crystal  symmetry  method  result
C14H14O2  P-1  r²SCAN+rVV10  second-order elastic constant C45 0.7 GPa; second-order elastic constant C46 1.4 GPa; second-order elastic constant C56 1.1 GPa
Sr2Zn3Al2  C2/m  DFT-r2SCAN  second-order elastic constant C46 -0.9 GPa
MnCr2TiSe6  R3  DFT-r2SCAN  second-order elastic constant C15 -0.1 GPa
copper(II) hexafluoroarsenate (Cu(AsF6)2)  P-1  r²SCAN+rVV10  second-order elastic constant C11 41.6 GPa; second-order elastic constant C12 18.2 GPa; second-order elastic constant C13 14.9 GPa; second-order elastic constant C22 91.9 GPa; second-order elastic constant C23 15.5 GPa; second-order elastic constant C33 42.3 GPa
Sc12AgAl3  P4/mmm  DFT-r2SCAN  second-order elastic constant C11 100 GPa; second-order elastic constant C12 48.3 GPa; second-order elastic constant C13 45.6 GPa; second-order elastic constant C33 103 GPa; second-order elastic constant C44 43.0 GPa; second-order elastic constant C66 48.0 GPa
SrAs2Se4  P1  r²SCAN+rVV10  second-order elastic constant C45 -0.6 GPa; second-order elastic constant C46 -0.3 GPa; second-order elastic constant C56 -0.2 GPa
Cs2RbV3F12  P-1  r²SCAN+U  second-order elastic constant C11 48.3 GPa; second-order elastic constant C12 15.7 GPa; second-order elastic constant C13 16.7 GPa; second-order elastic constant C22 65.9 GPa; second-order elastic constant C23 28.9 GPa; second-order elastic constant C33 78.5 GPa
BaSr2Ir  Cmcm  r²SCAN+rVV10  second-order elastic constant C44 8.0 GPa; second-order elastic constant C55 14.6 GPa; second-order elastic constant C66 10.8 GPa
La3GaO6  Cmc21  DFT-r2SCAN  second-order elastic constant C44 46.8 GPa; second-order elastic constant C55 40.5 GPa; second-order elastic constant C66 34.5 GPa
Y5P4Te  Immm  DFT-r2SCAN  second-order elastic constant C44 43.8 GPa; second-order elastic constant C55 85.2 GPa; second-order elastic constant C66 46.0 GPa
manganese selenite (MnSeO3)  P21/c  r²SCAN+U  second-order elastic constant C44 25.0 GPa; second-order elastic constant C55 22.3 GPa; second-order elastic constant C66 4.4 GPa; second-order elastic constant C15 -0.7 GPa; second-order elastic constant C25 6.3 GPa; second-order elastic constant C35 -4.3 GPa
LaAg2Au2  C2/m  DFT-r2SCAN  second-order elastic constant C46 -4.7 GPa
AgInTeS  Cc  r²SCAN+rVV10  second-order elastic constant C44 22.0 GPa; second-order elastic constant C55 20.7 GPa; second-order elastic constant C66 8.8 GPa; second-order elastic constant C15 -2.7 GPa; second-order elastic constant C25 2.0 GPa; second-order elastic constant C35 -1.5 GPa
NiRhIr2  I-4m2  DFT-r2SCAN  second-order elastic constant C11 444 GPa; second-order elastic constant C12 221 GPa; second-order elastic constant C13 227 GPa; second-order elastic constant C33 493 GPa; second-order elastic constant C44 204 GPa; second-order elastic constant C66 198 GPa
Na2B2S5  Pnma  DFT-r2SCAN  second-order elastic constant C11 33.5 GPa; second-order elastic constant C12 4.8 GPa; second-order elastic constant C13 16.7 GPa; second-order elastic constant C22 26.4 GPa; second-order elastic constant C23 6.6 GPa; second-order elastic constant C33 37.0 GPa
La6GeAs5  C2/m  r²SCAN+rVV10  second-order elastic constant C44 48.2 GPa; second-order elastic constant C55 47.9 GPa; second-order elastic constant C66 36.9 GPa; second-order elastic constant C15 -17.1 GPa; second-order elastic constant C25 17.6 GPa; second-order elastic constant C35 -0.6 GPa
C8H8N2S  P-1  r²SCAN+rVV10  second-order elastic constant C24 -0.9 GPa; second-order elastic constant C25 1.8 GPa; second-order elastic constant C26 0.8 GPa; second-order elastic constant C34 -2.8 GPa; second-order elastic constant C35 2.2 GPa; second-order elastic constant C36 -2.9 GPa
HfGaAl6  Cmmm  DFT-r2SCAN  second-order elastic constant C11 150 GPa; second-order elastic constant C12 74.9 GPa; second-order elastic constant C13 83.0 GPa; second-order elastic constant C22 174 GPa; second-order elastic constant C23 40.1 GPa; second-order elastic constant C33 135 GPa
stage-2 LiC12  -  r²SCAN+rVV10  second-order elastic constant C11 1047 GPa; second-order elastic constant C12 170 GPa; second-order elastic constant C13 -6.8 GPa; second-order elastic constant C33 70.0 GPa; second-order elastic constant C44 3.9 GPa
DyTiGe  P4/nmm  DFT-r2SCAN  second-order elastic constant C11 149 GPa; second-order elastic constant C12 84.8 GPa; second-order elastic constant C13 47.1 GPa; second-order elastic constant C33 182 GPa; second-order elastic constant C44 59.3 GPa; second-order elastic constant C66 97.5 GPa
La2Cu5Al5  Pmmm  DFT-r2SCAN  second-order elastic constant C11 196 GPa; second-order elastic constant C12 56.7 GPa; second-order elastic constant C13 67.4 GPa; second-order elastic constant C22 168 GPa; second-order elastic constant C23 69.0 GPa; second-order elastic constant C33 158 GPa
HfFe2B2  I4/mmm  DFT-r2SCAN  second-order elastic constant C11 358 GPa; second-order elastic constant C12 254 GPa; second-order elastic constant C13 98.5 GPa; second-order elastic constant C33 465 GPa; second-order elastic constant C44 169 GPa; second-order elastic constant C66 245 GPa
C5H11NNiO7S  P21  r²SCAN+rVV10  second-order elastic constant C46 -2.2 GPa
YZr3Zn4  R-3m  DFT-r2SCAN  second-order elastic constant C11 172 GPa; second-order elastic constant C12 71.9 GPa; second-order elastic constant C13 53.2 GPa; second-order elastic constant C33 181 GPa; second-order elastic constant C44 38.4 GPa; second-order elastic constant C14 -21.5 GPa